DFT results

At the PBEsol level, zinc beryllium selenide (ZnBeSe2) in R3m (temperature: 300) shows a κ_lat,c (300 K, BTE, PBEsol) of 19.16 W/(m·K).